Simulation summary

Task: estimate the r2SCAN+rVV10 result for wurtzite Ga0.75Sc0.25N doped with 16.7% In on the cation sites (stress-free, one quasi-random Ga28Sc12In8N48 cell, lowest unconstrained path found for polarization reversal in 48 formula units) (remark: not checked against measurements).
Answer: ferroelectric switching energy barrier 91.7 meV per formula unit

Task: estimate the r2SCAN+rVV10 result for NH adsorbed on TiN(111), with a full layer of NH in the places of the next N (coverage 1.08 per nm², intact) (remark: an idealized termination; a bond of the surface opens).
Answer: surface deformation energy 3.13 eV, E(adsorbate in adsorbed geometry) − E(relaxed free adsorbate) 0.02 eV, interaction energy between the distorted adsorbate and distorted surface -5.98 eV, dispersion component of the adsorption energy from the nonlocal correlation functional 0.02 eV, adsorption ΔZPE 0.14 eV and highest harmonic vibrational frequency of the adsorbate 3583 cm-1

Task: estimate the transition-state theory on ωB97M-V//r2SCAN+rVV10 result for the reaction O-H* + Ru(EtCp)2 → O-Ru(EtCp)* + EtCpH (Ru(EtCp)2 = bis(ethylcyclopentadienyl)ruthenium) at a full inhibitor layer of aniline (bound by aniline + OH* → C6H6N* + H2O; 2.3 per nm²), less one molecule per cell, on hydroxylated monoclinic ZrO2 (-111) surface with a bridging OH density of 4.5 nm⁻² (1.33 nm² cell, gas at 10 Pa) (remark: not checked against measurements; an unconfirmed saddle; the separated products may be too high; with estimated vibrations).
Answer: log10 of the site-normalised net rate (s⁻¹) at 150 °C, parallel reactions not considered -21.6, log10 of the site-normalised net rate (s⁻¹) at 250 °C, parallel reactions not considered -17.0 and log10 of the site-normalised net rate (s⁻¹) at 350 °C, parallel reactions not considered -14.5

Q: What does PBE0-D3(BJ)//ωB97X-D3(BJ) give for gaseous PbI2 (name: lead diiodide) (remark: not checked against measurements; probably a little low, as the bonds to iodine come out too short)?
A: The EA_vert is 1.66 eV and the negative-ion vertical detachment energy is 1.95 eV.

Task: estimate the rev-vdW-DF2//r2SCAN+rVV10 result for SiHMe3 adsorbed on bare α-Al2O3(0001) (coverage 0.73 per nm², intact) (remark: not checked against measurements; at best metastable, as a reacted form is lower in r2SCAN+rVV10).
Answer: adsorbate binding energy E_b (more negative = stronger binding) -0.88 eV

Q: What does HSE06 on r2SCAN geometries give for an O atom (bonded to 3 In and 1 Zn; 3.35 Å from the defect) at an O vacancy holding one H (charge +1; as H on metal; the missing O was bonded to 3 In and 1 Zn; nearest metals In at 2.1 Å, In at 2.2 Å, Zn at 2.4 Å, In at 2.8 Å and In at 3.4 Å) in amorphous phase of In-Ga-Zn-O with 10:1:1 cation stoichiometry (remark: such values missed their lab check; a learned potential made the glass)?
A: The ¹⁷O NMR quadrupolar coupling parameter C_Q is 2.54 MHz.

Task: estimate the r2SCAN+rVV10//rev-vdW-DF2 result for MoCl2 adsorbed on Mo(110) with an I precoverage of 6.2 nm⁻² (1.12 nm² cell) (remark: the same calculation in rev-vdW-DF2 missed its lab check on clean surfaces).
Answer: formation energy relative to Mo(s), HCl(g) and H2(g) -1.34 eV and E_ads − E_ads(clean surface), positive if weaker 1.75 eV

Task: estimate the r2SCAN-D4//ωB97X-D3(BJ) result for the gas-phase ion-pair formation e⁻ + SiMeBr → SiMe⁺ + Br⁻ + e⁻ (remark: not checked against measurements).
Answer: thermochemical onset at 0 K 7.71 eV